1. ScTiBiAlO$_6$ (R3): DFT-r2SCAN (remark: doubtful: it includes the strain energy of another functional's geometry) energy of mixing from Sc2BiAlO6 and Ti2BiAlO6 in the R3 structure 15.91 meV/atom